Simulation summary

Compound  Space group  Theory  Fermi-level density of states g(E_F) in the presence of SOC [per eV per atom]
intermetallic La₃Pt₂ZnIn₃  P-62m  r²SCAN  0.38